MACE-MPA-0 (machine-learned potential) gives monoclinic Sc3Se2S2 (C2/m) an energy of formation of -1.83 eV/atom.
r2SCAN gives Ca2CuInO3S (P4/nmm) an energy of formation of -2.02 eV/atom.
HSE06 gives orthorhombic CaRhFeAsP (Imm2) (remark: doubtful: it includes the strain energy of another functional's geometry) an energy of formation of -0.60 eV/atom.
LAK predicts that trigonal calcium borophosphate (P3121) (remark: doubtful: it includes the strain energy of another functional's geometry) has an energy of formation of -2.92 eV/atom.
LDA predicts that orthorhombic Sc2S2Te (Immm) (remark: doubtful: it includes the strain energy of another functional's geometry) has an energy of formation of -1.78 eV/atom.
PET-MAD-S 1.6 (machine-learned potential) predicts that rhombohedral lead cadmium tin sulfide (Pb2CdSnS4) (R3m) has an energy of formation of -0.63 eV/atom.
vdW-DF3-opt2 predicts that tetragonal intermetallic MgAu5Zn2 (I4/mmm) has an energy of formation of -0.31 eV/atom.
r2SCAN gives orthorhombic BeTl2GeTe4 (Fmm2) an energy of formation of -0.27 eV/atom.
SevenNet-0 (machine-learned potential) predicts that tetragonal barium gold palladium germanide (BaAuPdGe2) (I-4m2) has an energy of formation of -0.60 eV/atom.
PBEsol predicts that tetragonal intermetallic TiCoAl2 (P4/mmm) has an energy of formation of -0.51 eV/atom.
vdW-DF3-opt1 gives tetragonal intermetallic WCu8 (I4/mmm) (remark: doubtful: it includes the strain energy of another functional's geometry) an energy of formation of 0.19 eV/atom.
PBEsol gives monoclinic Al5N3As2 (Cm) an energy of formation of -0.80 eV/atom.